| Crystal | Case | Theory | Remark | Normal stress under 19.5% tensile strain [GPa] | Normal stress under 21% tensile strain [GPa] |
|---|---|---|---|---|---|
| Ag_Cu substitutional defect at the Σ5(310)[001] STGB in fcc Cu | 0.20 nm² of GB area per Ag atom, stretched perpendicular to the GB plane at 0 K, in-plane lattice parameters fixed, bicrystal of 40 sites, 3.6 Å minimum width, GBs 12 Å apart, strain measured from the undoped bicrystal length, tension taken as positive | PBEsol | not fully relaxed | 12.5 | 10.5 |